{"formula": "rhombohedral BiAsTeSe2", "sg": "R3m", "xc": "HSE06+D3", "calculated band gap [eV]": 0.4}
{"formula": "orthorhombic AlSiP3", "sg": "Pnma", "xc": "HSE06 hybrid DFT", "calculated band gap [eV]": 0.9}
{"formula": "hexagonal Ba3SrSb2O9", "sg": "P6_3/m", "xc": "DD-r²SCANH with spin-orbit coupling", "calculated band gap [eV]": 6.6}
{"formula": "monoclinic Ca2Cu2HfS5", "sg": "C2/m", "xc": "r²SCAN+rVV10", "calculated band gap [eV]": 0.3}
{"formula": "Y2Ge2O7", "sg": "P21/c", "xc": "HSE06 hybrid DFT", "calculated band gap [eV]": 5.8}
{"formula": "Mg2CdZnS4", "sg": "I-42m", "xc": "r²SCANh", "calculated band gap [eV]": 3.5}
{"formula": "orthorhombic K2Cu2SnTe4", "sg": "Fmm2", "xc": "HSE06 hybrid DFT", "calculated band gap [eV]": 0.8}
{"formula": "orthorhombic Hg2ZnSe2S", "sg": "Cmc2_1", "xc": "HSE06 hybrid DFT", "calculated band gap [eV]": 0.8}